r2SCAN+rVV10 gives the reaction Hf(SCH3)3* + F* → Hf vacancy + HfF(SCH3)3(g) at a top Hf atom (originally bonded to 6 F; already out on the surface, 6.3 Å from its lattice site) on surface-fluorinated monoclinic HfO2(-111) (F coverage: 18.3 atoms/nm²) (on a reconstructed surface, cell area 1.31 nm²) (remark: not checked against measurements; includes a rearrangement of the surface; the surface has many rebuilt forms, and lower ones may exist; the surface is metastable, as it has a lower form) an energy cost of releasing the etch product from the surface into the gas phase of 3.64 eV. RPBE//r2SCAN+rVV10 gives the reaction Sc(OH)* + 2 F* → Sc vacancy + ScF2(OH)(g) at a top Sc atom (originally bonded to 5 F) on five-coordinate site of ScF3(100) (cell area 1.62 nm²) (remark: not checked against measurements; includes a rearrangement of the surface; the vacancy's form may be peculiar to r2SCAN+rVV10) an energy cost of releasing the etch product from the surface into the gas phase of 4.61 eV.